| formula | space group | case | measured | method | remark | result |
|---|---|---|---|---|---|---|
| AgF3Rb | Pm-3m | optimized from a Cmmm geometry | - | PBE+D3(BJ) | - | density of electronic states g(E) within roughly 0.4 eV on either side of the Fermi level 0.259 states/eV per atom |
| Hf2O8TaTi | Pm | - | - | PBEsol | - | density of electronic states g(E) within roughly 0.4 eV on either side of the Fermi level 0.320 states/eV per atom; spin polarization P close to the Fermi level 63.38 %; largest local spin magnetic moment μ_spin 0.449 Bohr magnetons |
| Co3NiSi8 | R-3m | P = 5 GPa | - | PW91 | - | density of electronic states g(E) within roughly 0.4 eV on either side of the Fermi level 0.266 states/eV per atom |
| Rh5B4 | P63/mmc | +2.4% biaxial strain in the (10-10) plane | - | PBEsol | doubtful | density of electronic states g(E) within roughly 0.4 eV on either side of the Fermi level 0.335 states/eV per atom |
| Mo5B2Si | I4/mcm | - | - | PBE | - | density of electronic states g(E) within roughly 0.4 eV on either side of the Fermi level 0.609 states/eV per atom |
| Mo2ReS8W | P3m1 | ε_biax = +0.5% in the (0001) plane | - | PBE | - | density of electronic states g(E) within roughly 0.4 eV on either side of the Fermi level 0.256 states/eV per atom; spin polarization P close to the Fermi level 15.70 %; largest local spin magnetic moment μ_spin 0.342 Bohr magnetons |
| GePt8Si7 | Pm | ε_biax = -2.4% in the (001) plane | - | vdW-DF-cx | - | density of electronic states g(E) within roughly 0.4 eV on either side of the Fermi level 0.259 states/eV per atom |
| CrH2 | I4/mmm | - | - | PBE | - | density of electronic states g(E) within roughly 0.4 eV on either side of the Fermi level 0.457 states/eV per atom; largest local spin magnetic moment μ_spin 1.551 Bohr magnetons |
| C4Ta3V | C2/m | C2/m-type ordering | - | LDA (VWN) | - | density of electronic states g(E) within roughly 0.4 eV on either side of the Fermi level 0.400 states/eV per atom |
| Au4Ag2Pd3Sb3 | P3m1 | - | - | PBE | - | density of electronic states g(E) within roughly 0.4 eV on either side of the Fermi level 0.504 states/eV per atom |
| Fe2SnSi | P-6m2 | - | - | r2SCAN | - | density of electronic states g(E) within roughly 0.4 eV on either side of the Fermi level 0.568 states/eV per atom; spin polarization P close to the Fermi level -18.24 %; largest local spin magnetic moment μ_spin 2.056 Bohr magnetons |
| AsPPt10Tl2 | Pmmm | -0.8% [100] uniaxial strain | - | PBEsol | - | density of electronic states g(E) within roughly 0.4 eV on either side of the Fermi level 0.253 states/eV per atom; E_strained − E_unstrained 0.480 meV atom⁻¹; tension-positive uniaxial stress -1.053 GPa |
| CoNi3Si8 | P4/mmm | ε_biax = +1% in the (001) plane | - | PBE | - | density of electronic states g(E) within roughly 0.4 eV on either side of the Fermi level 0.220 states/eV per atom; E_strained − E_unstrained 1.437 meV atom⁻¹; mean in-plane stress (negative in compression) 1.901 GPa |
| Fe3Li2NbO8 | R-3m | - | - | PBE | not the ground state; doubtful | density of electronic states g(E) within roughly 0.4 eV on either side of the Fermi level 0.445 states/eV per atom |
| CoCuTe4 | P21/c | (001) biaxial strain, ε_∥ = +3%, ε_⊥ = 0 | - | LDA | - | density of electronic states g(E) within roughly 0.4 eV on either side of the Fermi level 0.467 states/eV per atom; E_strained − E_unstrained 25.75 meV atom⁻¹; mean in-plane stress (negative in compression) 5.974 GPa |
| CdO | Fm-3m | - | - | PBE+D4 | doubtful | density of electronic states g(E) within roughly 0.4 eV on either side of the Fermi level 0.046 states/eV per atom |
| Pt3S6Se2Ti | P3m1 | - | - | vdW-DF | - | density of electronic states g(E) within roughly 0.4 eV on either side of the Fermi level 0.216 states/eV per atom |
| Co2NiP2Pt | P-62m | - | - | LDA | - | density of electronic states g(E) within roughly 0.4 eV on either side of the Fermi level 0.574 states/eV per atom |
| BiFeO3 | C2/m | - | BiFeO3 (R3c): ordered moment = 3.75 μB (for Fe) | revPBE | not the ground state | density of electronic states g(E) within roughly 0.4 eV on either side of the Fermi level 0.526 states/eV per atom; spin polarization P close to the Fermi level -51.47 %; largest local spin magnetic moment μ_spin 3.276 Bohr magnetons |
| N6Ta5V | Cm | - | - | PBE | doubtful | density of electronic states g(E) within roughly 0.4 eV on either side of the Fermi level 0.162 states/eV per atom |
| Ge4NbSi4VW2 | Pmmm | [010], [100] shear strain component = +2.25% | - | PBEsol | - | density of electronic states g(E) within roughly 0.4 eV on either side of the Fermi level 0.318 states/eV per atom |
| Mg3MnZn2O6 | P3m1 | P3m1 order with 12% unlike pairs | - | PBE | - | density of electronic states g(E) within roughly 0.4 eV on either side of the Fermi level 0.041 states/eV per atom; spin polarization P close to the Fermi level 64.28 %; largest local spin magnetic moment μ_spin 4.333 Bohr magnetons |
| NbO8Ta2Ti | Cmmm | - | - | vdW-DF-cx | - | density of electronic states g(E) within roughly 0.4 eV on either side of the Fermi level 0.551 states/eV per atom |
| Nb2WMoO8 | C2/m | - | - | RPBE | - | density of electronic states g(E) within roughly 0.4 eV on either side of the Fermi level 0.447 states/eV per atom; spin polarization P close to the Fermi level -4.48 %; largest local spin magnetic moment μ_spin 0.797 Bohr magnetons |